Calculated properties

| Compound | Case | Theory | Remark | Core-level C 1s binding-energy shift (relative to C bonded to 3 H and Si in gaseous SiMe3(NEt2)) [eV] |
|---|---|---|---|---|
| amorphous SiO2 surface with OH at an areal density of 4.1 nm⁻² | C atom (in C7H20NSi, which has no bond to the surface; bonded to 3 H and Si; one of 3 alike) of reacted SiMe3(NEt2) (turned into C7H20NSi (with H from the slab, with no bond to the surface)), surface coverage 0.69 nm⁻² | HSE06 ΔSCF on r2SCAN+rVV10 geometries | not checked against measurements; one small patch, and a learned potential made the glass; the surface is metastable, as it has a lower form; other products may be lower | 0.55 |